First-principles data

## TaC2 (space group P6/mmm)
MS1 results
ΔEf: 1.53 eV atom⁻¹